First-principles data

| Formula | Case | Method | Remark | Result |
|---|---|---|---|---|
| amorphous Zr0.3333O0.6667 | Rh on the Zr site (Rh_Zr), avg. over sites | HSE | this method missed its lab check; a learned potential made the glass | vertical transition level (+1 → 0) relative to the valence band maximum 2.63 eV; vertical (Franck–Condon) +1 → 0 transition level below the CBM 2.58 eV; vertical transition level (0 → +1) relative to the valence band maximum 0.34 eV; vertical (Franck–Condon) 0 → +1 transition level below the CBM 4.85 eV; vertical transition level (0 → -1) relative to the valence band maximum 2.87 eV; vertical (Franck–Condon) 0 → -1 transition level below the CBM 2.33 eV |
| amorphous Ta0.2857O0.7143 | C at an interstitial site (C_i), avg. over sites | HSE | this method missed its lab check; a learned potential made the glass | vertical transition level (+3 → +4) relative to the valence band maximum 0.98 eV; vertical (Franck–Condon) +3 → +4 transition level below the CBM 3.87 eV; vertical transition level (+1 → +2) relative to the valence band maximum 2.62 eV; vertical (Franck–Condon) +1 → +2 transition level below the CBM 2.26 eV; vertical transition level (0 → +1) relative to the valence band maximum 2.13 eV; vertical (Franck–Condon) 0 → +1 transition level below the CBM 2.75 eV |